Computed values

According to r2SCAN meta-GGA, Cu2In5 [I4/mmm] (8 GPa) has an average DOS within approximately ±0.2 eV of the Fermi level of 0.378 states/eV per atom.